- TaNi$_{2}$ [P6/mmm, hexagonal]: DFT-PBEsol mean density of states in a window of roughly ±0.2 eV centred on E$_{F}$ 1.286 states/eV per atom, Fermi velocity averaged over the Fermi surface 3.311 10⁵ m/s
- NbCoCu$_{4}$ [F$\bar{4}$3m, cubic]: rSCAN mean density of states in a window of roughly ±0.2 eV centred on E$_{F}$ 0.370 states/eV per atom
- In$_{4}$NAs$_{3}$ [R3m, rhombohedral], -2.4% isotropic strain within the (0001) plane: r2SCAN+D4 mean density of states in a window of roughly ±0.2 eV centred on E$_{F}$ 0.092 states/eV per atom, energy difference ΔE with respect to the unstrained lattice 11.50 meV/atom, average in-plane stress (σ$_{xx}$ + σ$_{yy}$)/2 (tensile > 0) -3.171 GPa
- MoRu [Pmmn]: WC mean density of states in a window of roughly ±0.2 eV centred on E$_{F}$ 0.980 states/eV per atom, Fermi velocity averaged over the Fermi surface 4.140 10⁵ m/s
- RhNiCu [P4mm, tetragonal]: DFT-HSE06 mean density of states in a window of roughly ±0.2 eV centred on E$_{F}$ 0.407 states/eV per atom, DOS spin polarization near E$_{F}$ -43.46 %, largest single-site spin moment (m$_{max}$) 1.242 μ_B
- TaVW$_{2}$ [Imm2, orthorhombic], with the lattice vectors of TaNbW$_{2}$: DFT (LDA) mean density of states in a window of roughly ±0.2 eV centred on E$_{F}$ 0.856 states/eV per atom, Fermi velocity averaged over the Fermi surface 4.472 10⁵ m/s
- TiRhPtAu [Pmmm], on the lattice of ZrRhPtAu: DFT-PBEsol (remark: doubtful: the average over energy may be far from the value at the Fermi level itself, and can even change the other way) mean density of states in a window of roughly ±0.2 eV centred on E$_{F}$ 0.426 states/eV per atom
- CsKAl$_{2}$Pb$_{2}$ [P4mm, tetragonal]: DFT-PBEsol (remark: doubtful) mean density of states in a window of roughly ±0.2 eV centred on E$_{F}$ 0.139 states/eV per atom
- ZrHf$_{3}$Al$_{2}$C$_{2}$ [P3m1, trigonal]: vdW-DF2 mean density of states in a window of roughly ±0.2 eV centred on E$_{F}$ 0.340 states/eV per atom
- Ca$_{2}$Ni$_{3}$ [P$\bar{3}$m1, trigonal], with the lattice vectors of Sr$_{2}$Ni$_{3}$: DFT-r2SCAN mean density of states in a window of roughly ±0.2 eV centred on E$_{F}$ 0.889 states/eV per atom
- ZrCuZn$_{2}$ [F$\bar{4}$3m, cubic]: DFT-r2SCAN mean density of states in a window of roughly ±0.2 eV centred on E$_{F}$ 0.324 states/eV per atom, Fermi velocity averaged over the Fermi surface 7.008 10⁵ m/s, orientationally averaged unscreened plasma frequency 5.351 eV, (ρλ)_avg over directions 12.38 10⁻¹⁶ Ω m²
- Ta$_{2}$Nb$_{3}$V [R$\bar{3}$m, rhombohedral]: WC mean density of states in a window of roughly ±0.2 eV centred on E$_{F}$ 0.964 states/eV per atom